DFT results

CoNi2Si6(100) surface (I4/mmm), 5.7-Å-thick slab by DFT-PBE -> electron work function 4.93 eV
Na8SnGeO6 (P1) by DFT-r2SCAN (remark: doubtful: it includes the strain energy of another functional's geometry) -> enthalpy of formation -1.60 eV atom⁻¹
hafnon (hafnium silicate), neutral silicon monovacancy, 36-atom supercell by r²SCAN+D3(BJ) -> calculated largest E_g near the Fermi energy 4.249 eV, calculated gap between the highest occupied and lowest unoccupied levels 0.052 eV; vs lab value: undoped HfSiO4 (amorphous): band gap 6.0 eV
NaLiCdSiO4 (Pmm2) by DFT-PBEsol -> density ρ 4.456 g/cm³, average nearest-neighbour interatomic distance 1.936 Å, cell parameter a 2.876 Å, lattice parameter b 3.652 Å, unit-cell parameter c 8.317 Å, Li–neighbour distance averaged over the 4 closest atoms 1.850 Å
SrAl2Si2 (P-3m1), neutral aluminum monovacancy, 30-atom supercell by DFT-PBE -> avg. 1NN radial relaxation around the defect (+ outward, − inward) -0.063 Å, largest host-atom relaxation distance 0.084 Å
Hf2ZrCN2 (P-3m1), (10-10) surface, 8.4 Å film by DFT-PBEsol -> electron work function 3.85 eV
NbWMoSi6 (I4mm), neutral silicon monovacancy (next to 4 Mo, 5 Si and 1 W), 36-atom supercell, elemental reference states by DFT-PBE -> energy of formation 2.97 eV
PbGeO2 (Pc), sheet, 1 layer by DFT (LDA) -> ionization energy 4.92 eV
ScIn2GaO6 (R3), substitutional cadmium impurity at the gallium site, 1 in every 4 substituted by DFT-PBE -> substitutional energy 3.57 eV
Si6SnC5 (P31m) by DFT-r2SCAN -> electron effective mass 0.47 m₀
CaMg2 (P63/mmc), (10-10) surface, 5.4 Å film by DFT-PBE -> electron work function 2.87 eV
HfRhSi (P-62m) by DFT-PBE -> calculated band gap 0.00 eV
δ-gallium selenide, sheet, 1-layer slab by r²SCAN+D3(BJ) -> EA 3.59 eV; vs lab value: GaSe (phase not stated): electron affinity 3.35 eV
Al2Ga2SbAs3 (Cmm2) by DFT (LDA) -> average volume per atom 23.7 Å³/atom
MgZnSe2 (P3m1), As substituting for Se (next to 1 Mg and 3 Zn), 1 in 18 by SevenNet-l3i5 (machine-learned potential) -> substitutional energy 1.57 eV
SnCO4 (I-4), (100) surface, 7.3 Å film by HSE06@PBE -> calculated band gap 4.18 eV
Ge2NI (Pmn2_1), sheet, number of layers: 2 by DFT-PBE -> ionization energy 4.94 eV
Mo (molybdenum), neutral vacancy, 32-atom supercell by DFT-r2SCAN (remark: doubtful) -> density of states within about 0.4 eV of the Fermi energy 0.583 states/eV per atom
SnGeSe2 (Pmn21), neutral Sn-on-Ge antisite, 32-atom cell by rVV10 -> calculated largest E_g near the Fermi energy 0.680 eV, calculated gap between the highest occupied and lowest unoccupied levels 0.680 eV
In3Cu5O4 (P2) by DFT-r2SCAN (remark: doubtful) -> density of states within about 0.4 eV of the Fermi energy 0.166 states/eV per atom
CrAu4(110) surface (I4/m), 13.8-Å-thick slab by DFT (LDA) -> density of states within about 0.2 eV of the Fermi energy 0.541 states/eV per atom, spin polarisation of the electronic states near the Fermi level 36.81 %, largest on-site spin moment 3.470 Bohr magnetons
NbMoAl10 (R-3), neutral molybdenum-on-niobium antisite defect, 48-atom supercell by DFT-r2SCAN -> avg. 1NN radial relaxation around the defect (+ outward, − inward) -0.019 Å, largest host-atom relaxation distance 0.026 Å
MgGeCS (Pmm2) by DFT-PBEsol -> average volume per atom 16.7 Å³/atom
CoFe(010) surface (Cmmm), 6.1-Å-thick slab by DFT-PBE -> density of states within about 0.2 eV of the Fermi energy 0.829 states/eV per atom, spin polarisation of the electronic states near the Fermi level -67.60 %, largest on-site spin moment 2.822 Bohr magnetons
HfS2 (hafnium disulfide) (P6_3mc), sheet, 1-layer slab by DFT (LDA) -> EA 5.39 eV
TaPbS2 (P-6m2) by DFT (LDA) (remark: doubtful) -> density of states within about 0.4 eV of the Fermi energy 0.287 states/eV per atom
rock-salt LaTe (Fm-3m), (110) surface, 11.3 Å film by DFT-r2SCAN -> specific surface energy 0.78 J m⁻²
ordered Hf0.5Zr0.5Se2 (P2/c), sheet, number of layers: 2 by HSE06@PBE -> ionization energy 6.00 eV
MgCdSnSiO6 (R3), substitutional copper impurity at the magnesium site, 1 in every 4 substituted by DFT-PBEsol -> substitutional energy 5.41 eV
TaSnS2Se2 (Pm), substitutional phosphorus impurity at the sulfur site (next to 2 Sn and 1 Ta), 1 in every 8 substituted by MACE-MPA-0 (machine-learned potential) (remark: doubtful: it includes the strain energy of another functional's geometry) -> substitutional energy 1.33 eV
Fe4Co3Ni (P4/mmm) by DFT-PBE -> enthalpy of formation -0.03 eV atom⁻¹
α-gallium oxide by DFT-r2SCAN -> maximum phonon frequency at Γ (simulation cell) 699.7 cm^-1